Calculations on a Ho-site vacancy (VHo) in Ho2Si4CN6 (space group P21/c) (site 4e at 0.17 0.07 0.91) with r2SCAN with HSE06 band edges yield a number of unpaired spins in the -2 charge state (4f electrons not counted) of 1 and a number of unpaired spins in the -3 charge state (4f electrons not counted) of 0.00.

With r2SCAN with HSE06 band edges, we obtain for Tb on Bi's site in KBi2CuS4 (space group Cmc21) (site 4a at 0 0.35 0.21) a number of unpaired spins in the +1 charge state (4f electrons not counted) of 1 and a number of unpaired spins in the 0 charge state (4f electrons not counted) of 0.00.